B4Nb3V (Cm, #8); PET-MAD-S 1.6 (machine-learned potential); polycrystalline shear modulus in the Voigt-Reuss-Hill approximation: 188.8 GPa; Young's modulus (Voigt–Reuss–Hill average): 444.4 GPa; Γ-point frequency of the computational cell's topmost phonon branch: 662.0 1/cm; mixing energy relative to NbB and VB in the Cmcm structure: 52.41 meV atom⁻¹; ν_VRH: 0.177; polycrystalline longitudinal elastic wave velocity v_l: 8.231 km/s
Co2Mo3NiSi3 (P3m1, #156); PET-OMat-S (machine-learned potential); polycrystalline shear modulus in the Voigt-Reuss-Hill approximation: 40.30 GPa; Young's modulus (Voigt–Reuss–Hill average): 112.5 GPa; C11: 212.6 GPa; C12: 157.7 GPa; C13: 155.7 GPa; C33: 252.1 GPa
SSe2Zn3 (I-4m2, #119); PET-MAD-S 1.6 (machine-learned potential); polycrystalline shear modulus in the Voigt-Reuss-Hill approximation: 31.51 GPa; Young's modulus (Voigt–Reuss–Hill average): 81.42 GPa; ν_VRH: 0.292; polycrystalline longitudinal elastic wave velocity v_l: 4.661 km/s; polycrystalline transverse sound velocity: 2.526 km/s; θ_D from elastic constants: 301.1 K
Al2InP3 (Cc, #9); GFN1-xTB (tight binding); polycrystalline shear modulus in the Voigt-Reuss-Hill approximation: 32.39 GPa; Young's modulus (Voigt–Reuss–Hill average): 84.09 GPa; ν_VRH: 0.298; empirical-model Hv: 4.891 GPa; polycrystalline longitudinal elastic wave velocity v_l: 5.975 km/s; polycrystalline transverse sound velocity: 3.204 km/s
ordered Zn0.25Cd0.75S0.25Se0.5Te0.25 (Amm2, #38); DFT (PBEsol); polycrystalline shear modulus in the Voigt-Reuss-Hill approximation: 16.91 GPa; Young's modulus (Voigt–Reuss–Hill average): 45.74 GPa; Γ-point frequency of the computational cell's topmost phonon branch: 246.6 1/cm; mixing energy relative to Cd4SSe2Te and Zn4SSe2Te in the Amm2 structure: 39.24 meV atom⁻¹; ν_VRH: 0.352; polycrystalline longitudinal elastic wave velocity v_l: 3.660 km/s
Ag7In2Sn (Cm, #8); PET-OMat-S (machine-learned potential); polycrystalline shear modulus in the Voigt-Reuss-Hill approximation: 13.21 GPa; Young's modulus (Voigt–Reuss–Hill average): 37.25 GPa; Γ-point frequency of the computational cell's topmost phonon branch: 131.6 1/cm; mixing energy relative to Ag7Sn3 and Ag7In3 in the C2/m structure: 1.358 meV atom⁻¹; ν_VRH: 0.409; polycrystalline longitudinal elastic wave velocity v_l: 3.037 km/s
Ti2Ni3 (Cmcm); PET-OMat-S (machine-learned potential); polycrystalline shear modulus in the Voigt-Reuss-Hill approximation: 51.04 GPa; Young's modulus (Voigt–Reuss–Hill average): 138.4 GPa; ν_VRH: 0.356
ordered In0.25Ga0.5Al0.25P0.5As0.5 (Fmm2, #42); SevenNet-0 (machine-learned potential); polycrystalline shear modulus in the Voigt-Reuss-Hill approximation: 29.32 GPa; Young's modulus (Voigt–Reuss–Hill average): 76.75 GPa; mixing energy relative to Ga3AlP2As2 and In3AlP2As2 in the Fmm2 structure: 5.813 meV atom⁻¹; ν_VRH: 0.309; empirical-model Hv: 4.427 GPa; polycrystalline longitudinal elastic wave velocity v_l: 4.921 km/s